Simulation summary

crystal  symmetry  theory  formation energy [eV/atom]
tetragonal BiCoO3  P4mm  r2SCAN+U  -1.27
T2-molybdenum borosilicide  -  r²SCAN  -0.42
Li2ThAs2  P-3m1  HSE  -1.18
YCd2  P6/mmm  r²SCAN  -0.39
CaMg2Ga2N4  Cm  r²SCAN  -0.83
Mg2AuAl3  Cmcm  r²SCAN  -0.22
TiP2Se2S4  Fdd2  r2SCAN+rVV10  -0.62
(POBr3)(Br2)3  P63  r2SCAN+D4  -0.36